Simulation summary

Calculations on RbBeP (space group Cmce, #64) with r2SCAN+rVV10 yield a crystallographic density D<sub>x</sub> of 2.95 g/cm³, an energy relative to the most stable decomposition products of 53 meV per atom and a crystal binding energy relative to isolated atoms of 3.29 eV per atom.
In the lab, LaFeO3 (orthorhombic perovskite, Pbnm, Pnma) shows a density of 6.705 g/cm³ (powder, XRD Rietveld refinement). With PBEsol, we obtain for lanthanum ferrite (space group R-3c, #167) a crystallographic density D<sub>x</sub> of 7.23 g/cm³ and a density of states at the Fermi level of 0.51 per eV per atom.
In experiments on LiYF4 (I41/a), the density is 3.99 g/cm³ (tetragonal, single crystal, undoped). With r²SCAN, we obtain for LiYF4 (space group I41/a) a crystallographic density D<sub>x</sub> of 4.00 g/cm³, an energy relative to the most stable decomposition products of -10 meV per atom and a crystal binding energy relative to isolated atoms of 5.59 eV per atom.
With r²SCAN, we obtain for Cs<sub>3</sub>Mn<sub>4</sub>Fe<sub>2</sub>Sb<sub>6</sub> (space group C2/m, #12) a crystallographic density D<sub>x</sub> of 5.22 g/cm³, an energy relative to the most stable decomposition products of 26 meV per atom, a crystal binding energy relative to isolated atoms of 2.98 eV per atom and a density of states at the Fermi level of 0.60 per eV per atom.
Calculations on cesium lithium tungstate (space group I-4, #82) with r²SCAN yield a crystallographic density D<sub>x</sub> of 4.46 g/cm³, an energy relative to the most stable decomposition products of -25 meV per atom and a crystal binding energy relative to isolated atoms of 5.51 eV per atom.
Experiment gives ZnS (P63mc) a density of 4.09 g/cm³ (wurtzite 2H, X-ray density). Experiment gives ZnS (phase not stated) a cohesive energy of 3.18 eV per atom (printed per chemical bond, four bonds per atom pair). With r²SCAN, we obtain for wurtzite zinc sulfide a crystallographic density D<sub>x</sub> of 4.13 g/cm³, an energy relative to the most stable decomposition products of -597 meV per atom and a crystal binding energy relative to isolated atoms of 3.19 eV per atom.
With r²SCAN, we obtain for CsCdAlSe<sub>3</sub> (space group P222<sub>1</sub>, #17) a crystallographic density D<sub>x</sub> of 4.73 g/cm³ and an energy relative to the most stable decomposition products of 27 meV per atom.
Calculations on CsSrSb (space group P4/nmm, #129) with r²SCAN yield a crystallographic density D<sub>x</sub> of 3.91 g/cm³ and a crystal binding energy relative to isolated atoms of 2.68 eV per atom.
With r2SCAN+U, we obtain for NaMgGaF6 (space group R3) a crystallographic density D<sub>x</sub> of 3.52 g/cm³.
Calculations on Ag2TeCl6 (space group P-31m) with r2SCAN+rVV10 yield a crystallographic density D<sub>x</sub> of 4.16 g/cm³, an energy relative to the most stable decomposition products of 21 meV per atom and a crystal binding energy relative to isolated atoms of 2.58 eV per atom.
As measured, AgBiO3 (R-3) has a density of 8.18 g/cm³ (ilmenite-type, 296 K, from unit cell, neutron powder diffraction). Calculations on ilmenite-type silver bismuthate with r²SCAN yield a crystallographic density D<sub>x</sub> of 8.23 g/cm³, an energy relative to the most stable decomposition products of 60 meV per atom, a crystal binding energy relative to isolated atoms of 3.40 eV per atom and a density of states at the Fermi level of 0.15 per eV per atom.
Calculations on Rb<sub>3</sub>NiPd<sub>2</sub>F<sub>9</sub> (space group P4/mmm, #123) with r2SCAN+U yield a crystallographic density D<sub>x</sub> of 5.11 g/cm³ and an energy relative to the most stable decomposition products of 9 meV per atom.
Calculations on CsTh<sub>2</sub>Se<sub>6</sub> (space group Immm, #71) with r2SCAN+rVV10 yield a crystallographic density D<sub>x</sub> of 6.34 g/cm³, an energy relative to the most stable decomposition products of 14 meV per atom, a crystal binding energy relative to isolated atoms of 4.99 eV per atom and a density of states at the Fermi level of 0.07 per eV per atom.
Calculations on CuSi<sub>2</sub>O<sub>5</sub> (space group Ama2, #40) with r2SCAN+D4 yield a crystallographic density D<sub>x</sub> of 2.86 g/cm³.
Calculations on diiodine hexaoxide (space group R-3, #148) with r2SCAN+rVV10 yield a crystallographic density D<sub>x</sub> of 5.85 g/cm³, an energy relative to the most stable decomposition products of 189 meV per atom and a crystal binding energy relative to isolated atoms of 2.57 eV per atom.
With r²SCAN, we obtain for RbCd<sub>2</sub>SnP<sub>3</sub> (space group P4<sub>2</sub>/mmc, #131) a crystallographic density D<sub>x</sub> of 4.43 g/cm³, an energy relative to the most stable decomposition products of 68 meV per atom, a crystal binding energy relative to isolated atoms of 2.57 eV per atom and a density of states at the Fermi level of 0.18 per eV per atom.